CaAg2Ga5 in Immm was studied in DFT (r2SCAN), where its minimum silver–gallium bond distance d_min equals 2.57 Å and its minimum calcium–silver bond distance d_min equals 3.25 Å.

Within DFT (r2SCAN), anti-B-sesquioxide-type Mg₃N₂ is found to have a minimum magnesium–nitrogen bond distance d_min of 2.02 Å.

Within DFT (r2SCAN), GaPd₁₂Hf₃ in P4/mmm is found to have a minimum hafnium–palladium bond distance d_min of 2.76 Å, a minimum palladium–gallium bond distance d_min of 2.76 Å and a closest Pd–Pd contact distance of 2.76 Å.

Within DFT (r2SCAN), Ir₄MgLa₂Sb₃ in P-4m2 is found to have a minimum iridium–antimony bond distance d_min of 2.57 Å, a minimum magnesium–iridium bond distance d_min of 2.67 Å and a minimum lanthanum–iridium bond distance d_min of 3.30 Å.

Ti₂PS₂ in R-3m was studied in r2SCAN+rVV10, where its minimum titanium–sulfur bond distance d_min equals 2.42 Å and its minimum titanium–phosphorus bond distance d_min equals 2.48 Å.

V₂ZnO₆ in C2/c was studied in DFT (r2SCAN), where its minimum vanadium–oxygen bond distance d_min equals 1.70 Å and its minimum zinc–oxygen bond distance d_min equals 2.09 Å.

Zr4Ir3Pt in Pm was studied in DFT (r2SCAN), where its minimum zirconium–iridium bond distance d_min equals 2.63 Å and its minimum zirconium–platinum bond distance d_min equals 2.72 Å.

Within r2SCAN+rVV10, InBaKBr₆ in P-31c is found to have a minimum indium–bromine bond distance d_min of 2.69 Å, a minimum barium–bromine bond distance d_min of 3.22 Å and a minimum potassium–bromine bond distance d_min of 3.25 Å.

In₈NiCa₂ in P4/mmm was studied in DFT (r2SCAN), where its minimum nickel–indium bond distance d_min equals 2.73 Å, its closest In–In contact distance equals 2.91 Å and its minimum calcium–indium bond distance d_min equals 3.24 Å.

C₆H₁₃NO₂ in P1 was studied in r2SCAN+rVV10, where its minimum hydrogen–nitrogen bond distance d_min equals 1.03 Å, its minimum carbon–hydrogen bond distance d_min equals 1.09 Å and its minimum carbon–oxygen bond distance d_min equals 1.26 Å.

Within r2SCAN+rVV10, PaKTe₂Cl in P2₁/m is found to have a minimum protactinium–chlorine bond distance d_min of 2.63 Å, a minimum protactinium–tellurium bond distance d_min of 3.03 Å and a minimum potassium–chlorine bond distance d_min of 3.10 Å.

URa₂S₄ in Pbam was studied in r2SCAN+rVV10, where its minimum uranium–sulfur bond distance d_min equals 2.65 Å and its minimum radium–sulfur bond distance d_min equals 3.18 Å.

Within r2SCAN+rVV10, C₁₅H₁₆AlN₃O in P-1 is found to have a minimum hydrogen–carbon bond distance d_min of 1.08 Å, a closest N–N contact distance of 1.32 Å, a minimum carbon–oxygen bond distance d_min of 1.34 Å, a minimum nitrogen–carbon bond distance d_min of 1.35 Å, a closest C–C contact distance of 1.37 Å and a minimum aluminum–oxygen bond distance d_min of 1.84 Å.

CaTeF₆ in Fm-3m was studied in DFT (r2SCAN), where its minimum tellurium–fluorine bond distance d_min equals 2.08 Å and its minimum calcium–fluorine bond distance d_min equals 2.25 Å.

Ni2CuSb in Fm-3m was studied in DFT (r2SCAN), where its minimum nickel–copper bond distance d_min equals 2.57 Å and its minimum nickel–antimony bond distance d_min equals 2.57 Å.

Ni₁₅Fe₄Mn in P4/mmm was studied in DFT (r2SCAN), where its minimum iron–nickel bond distance d_min equals 2.46 Å, its closest Ni–Ni contact distance equals 2.48 Å and its minimum manganese–nickel bond distance d_min equals 2.49 Å.

Within r2SCAN+rVV10, Ta₃RuS₈ in Imm2 is found to have a minimum ruthenium–sulfur bond distance d_min of 2.39 Å and a minimum tantalum–sulfur bond distance d_min of 2.44 Å.

Sc2NiP2 in P63/mmc was studied in DFT (r2SCAN), where its minimum nickel–phosphorus bond distance d_min equals 2.19 Å and its minimum scandium–phosphorus bond distance d_min equals 2.65 Å.

Within DFT (r2SCAN), AuAg₃Ba₄ in Pmm2 is found to have a closest Ag–Ag contact distance of 2.97 Å, a minimum silver–gold bond distance d_min of 3.04 Å, a minimum barium–silver bond distance d_min of 3.44 Å and a minimum barium–gold bond distance d_min of 3.44 Å.

Within DFT (r2SCAN), RhRuScY in F-43m is found to have a minimum scandium–ruthenium bond distance d_min of 2.86 Å and a minimum yttrium–rhodium bond distance d_min of 2.86 Å.

Within r2SCAN+rVV10, AgTeO₂F in P2₁/m is found to have a minimum tellurium–oxygen bond distance d_min of 1.83 Å, a minimum tellurium–fluorine bond distance d_min of 2.16 Å and a minimum silver–oxygen bond distance d_min of 2.42 Å.

BiZr₄AsP₂ in P-6m2 was studied in DFT (r2SCAN), where its minimum zirconium–phosphorus bond distance d_min equals 2.59 Å, its minimum zirconium–arsenic bond distance d_min equals 2.81 Å and its minimum zirconium–bismuth bond distance d_min equals 3.03 Å.

Cu₂ScCaGe₂ in P-3m1 was studied in DFT (r2SCAN), where its minimum copper–germanium bond distance d_min equals 2.44 Å, its minimum scandium–copper bond distance d_min equals 2.79 Å and its minimum calcium–germanium bond distance d_min equals 3.17 Å.

IrUCsO₆ in Imma was studied in DFT (r2SCAN), where its minimum iridium–oxygen bond distance d_min equals 1.85 Å, its minimum uranium–oxygen bond distance d_min equals 2.05 Å and its minimum cesium–oxygen bond distance d_min equals 3.29 Å.